r2SCAN+rVV10 predicts that a single Rh adatom on clean GaN(10$\bar{1}$0) (remark: this method missed its lab check on metal adatoms) has an adsorption energy relative to the free atom (negative = bound) of -3.145 eV. RPBE predicts that a single Ni adatom on the bare Ti termination of TiN(111) (remark: the same calculation in r2SCAN+rVV10 missed its lab check on metal adatoms; the slab's magnetism may be an artefact) has an adsorption energy relative to the free atom (negative = bound) of -4.151 eV. RPBE gives a single Ru adatom on Au_1ML/Ru(0001) (pseudomorphic) (remark: the same calculation in r2SCAN+rVV10 missed its lab check on metal adatoms; the added element's arrangement is assumed) an adsorption energy relative to the free atom (negative = bound) of -2.237 eV. RPBE gives an individual Cu atom on the (211) surface of W (remark: the same calculation in r2SCAN+rVV10 missed its lab check on metal adatoms) an adsorption energy relative to the free atom (negative = bound) of -3.361 eV. HSE06+D3(BJ)//r2SCAN+rVV10 gives a single Cu adatom on clean GaAs(110) (remark: the same calculation in r2SCAN+rVV10 missed its lab check on metal adatoms; the adatom is metastable, as it's lower once it enters or rearranges the surface) an adsorption energy relative to the free atom (negative = bound) of -2.108 eV. RPBE gives an individual Au atom on the (111) surface of Ag (remark: the same calculation in r2SCAN+rVV10 missed its lab check on metal adatoms) an adsorption energy relative to the free atom (negative = bound) of -2.129 eV. rev-vdW-DF2 predicts that a single Zn adatom on one-layer MoS$_{2}$ (remark: the same calculation in r2SCAN+rVV10 missed its lab check on metal adatoms) has an adsorption energy relative to the free atom (negative = bound) of -0.163 eV. RPBE gives a single Ru adatom on 3% biaxially tensile-strained Cu(111) (remark: the same calculation in r2SCAN+rVV10 missed its lab check on metal adatoms) an adsorption energy relative to the free atom (negative = bound) of -2.704 eV. RPBE predicts that a single Zn adatom on Ta(110) (remark: the same calculation in r2SCAN+rVV10 missed its lab check on metal adatoms) has an adsorption energy relative to the free atom (negative = bound) of -1.206 eV. HSE06+D3(BJ)//r2SCAN+rVV10 gives a single Al atom adsorbed on the H-passivated Si(100)-2×1 surface with one H per dimer atom (remark: the same calculation in r2SCAN+rVV10 missed its lab check on metal adatoms) an adsorption energy relative to the free atom (negative = bound) of -1.329 eV. RPBE predicts that a single Mo adatom on the Mo_0.75Co_0.25 surface alloy on Mo(110) (alloyed in the top layer only) (remark: the same calculation in r2SCAN+rVV10 missed its lab check on metal adatoms; the added element's arrangement is assumed) has an adsorption energy relative to the free atom (negative = bound) of -4.790 eV. RPBE predicts that an isolated Mo atom on Co(0001) precovered with 1/4 monolayer of C (remark: the same calculation in r2SCAN+rVV10 missed its lab check on metal adatoms; the adatom is metastable, as it's lower once it enters or rearranges the surface; the added element's arrangement is assumed) has an adsorption energy relative to the free atom (negative = bound) of -4.892 eV. rev-vdW-DF2 predicts that a single Co adatom on bare θ-TaN(0001), ending in Ta (remark: the same calculation in r2SCAN+rVV10 missed its lab check on metal adatoms; functionals disagree on its spin) has an adsorption energy relative to the free atom (negative = bound) of -5.165 eV. HSE06+D3(BJ)//r2SCAN+rVV10 predicts that a single Cu adatom on bare InAs(110) (remark: the same calculation in r2SCAN+rVV10 missed its lab check on metal adatoms; the adatom is metastable, as it's lower once it enters or rearranges the surface) has an adsorption energy relative to the free atom (negative = bound) of -2.102 eV. PBEsol predicts that a single Ru adatom on one pseudomorphic layer of Cu grown on Ir(111) (remark: the same calculation in r2SCAN+rVV10 missed its lab check on metal adatoms; the adatom is metastable, as it's lower once it enters or rearranges the surface; it's partly embedded in the top layer; the added element's arrangement is assumed) has an adsorption energy relative to the free atom (negative = bound) of -4.992 eV. PBEsol gives an isolated Mo adatom on 2 ML of pseudomorphic Ru on Rh(111) (remark: the same calculation in r2SCAN+rVV10 missed its lab check on metal adatoms; the added element's arrangement is assumed) an adsorption energy relative to the free atom (negative = bound) of -5.899 eV.